Simulation summary

* Mg2ScCu9 (C2/m), neutral Cu vacancy (site 3 of 3), 36-atom cell: DFT-r2SCAN average outward breathing displacement of the defect's nearest neighbours -0.050 Å, largest displacement of a host atom 0.087 Å
* HfOsP (P31m), neutral vacancy on the Os sublattice, 27-atom cell: DFT-r2SCAN average outward breathing displacement of the defect's nearest neighbours -0.017 Å, largest displacement of a host atom 0.251 Å
* MgHfAl2 (P4/mmm), neutral vacancy on the Mg sublattice, 32-atom cell: DFT-r2SCAN average outward breathing displacement of the defect's nearest neighbours -0.043 Å, largest displacement of a host atom 0.052 Å
* CaLaSe2 (P4/mmm), neutral Ca-on-La antisite, 32-atom cell: DFT-r2SCAN average outward breathing displacement of the defect's nearest neighbours -0.053 Å, largest displacement of a host atom 0.056 Å
* Al6NAsSb4 (C2), neutral Sb vacancy (site 1 of 4), 36-atom cell: DFT-r2SCAN average outward breathing displacement of the defect's nearest neighbours -0.406 Å, largest displacement of a host atom 0.631 Å
* dinickel germanide (P-62m), neutral Ge-on-Ni antisite defect (13-fold site), 27-atom cell: DFT-r2SCAN average outward breathing displacement of the defect's nearest neighbours 0.010 Å, largest displacement of a host atom 0.280 Å
* RhAgP2O8 (C2/m), neutral vacancy on the O sublattice (site 2 of 3), 36-atom cell: DFT-PBEsol average outward breathing displacement of the defect's nearest neighbours 0.009 Å, largest displacement of a host atom 0.731 Å
* CsCaP (P4/nmm), neutral vacancy on the P sublattice, 48-atom cell: DFT-r2SCAN average outward breathing displacement of the defect's nearest neighbours 0.029 Å, largest displacement of a host atom 0.142 Å